According to r²SCAN+D3(BJ), orthorhombic aluminum orthoniobate (Cmmm, No. 65) has a lowest optical phonon at the zone centre (negative if imaginary) of -50.65 cm⁻¹, a mean electronic relative permittivity of 4.701 and a long-wavelength refractive index (mean over directions) of 2.168.

According to HSE06, tetragonal MgRb2Cl2Br2 (I4/mmm, No. 139) has a lowest optical phonon at the zone centre (negative if imaginary) of 48.35 cm⁻¹.

At the PET-OMat-S (machine-learned potential) level, rhombohedral NaSbSe2 (R-3m, No. 166) (-0.75% biaxial strain in the (11-20) plane) shows a lowest optical phonon at the zone centre (negative if imaginary) of 59.93 cm⁻¹.

According to LDA, tetragonal SbAlO2S (P4mm, No. 99) has a lowest optical phonon at the zone centre (negative if imaginary) of 74.53 cm⁻¹.

At the MACE-MPA-0 (machine-learned potential) level, CdV2Te4 (C2/m) shows a lowest optical phonon at the zone centre (negative if imaginary) of 43.44 cm⁻¹.

At the PBEsol level, orthorhombic Al4Ni2IrRh (Pmm2, No. 25) shows a lowest optical phonon at the zone centre (negative if imaginary) of 74.94 cm⁻¹, an electron-phonon coupling constant λ of 0.311 and an electrons' mean free path at 300 K of 18.42 nm.

According to PBEsol, rhombohedral GaCdPdBa (R3m, No. 160) (+1% uniaxial strain along [0001]) has a lowest optical phonon at the zone centre (negative if imaginary) of 63.56 cm⁻¹.

According to r2SCAN, tetragonal CdSiN2 (I-42d, No. 122) (+2.4% biaxial strain in the (001) plane) has a lowest optical phonon at the zone centre (negative if imaginary) of 120.2 cm⁻¹, a mean electronic relative permittivity of 5.455, a long-wavelength refractive index (mean over directions) of 2.336 and a birefringence (extraordinary less ordinary index) of -0.068.

According to PBEsol, rhombohedral InBNP (R3m, No. 160) (at 15 GPa) has a lowest optical phonon at the zone centre (negative if imaginary) of 129.6 cm⁻¹, a mean lattice thermal conductivity at 300 K of 95.55 W/(m K), a lattice thermal conductivity across the c axis at 300 K of 114.0 W/(m K), a lattice thermal conductivity along the c axis at 300 K of 58.74 W/(m K) and a mean lattice thermal conductivity at 300 K with a single isotope of each element of 97.84 W/(m K).

According to PBEsol, In2Ga3As2Sb3 (R3m) (+1% biaxial strain in the (10-10) plane, other dimensions held) has a lowest optical phonon at the zone centre (negative if imaginary) of 28.78 cm⁻¹.

At the SevenNet-l3i5 (machine-learned potential) level, monoclinic Hg2Cd2SeS2Te (Pm, No. 6) shows a lowest optical phonon at the zone centre (negative if imaginary) of 18.28 cm⁻¹.

At the PBEsol level, trigonal PdNaRbC2 (P3m1, No. 156) shows a lowest optical phonon at the zone centre (negative if imaginary) of 46.06 cm⁻¹.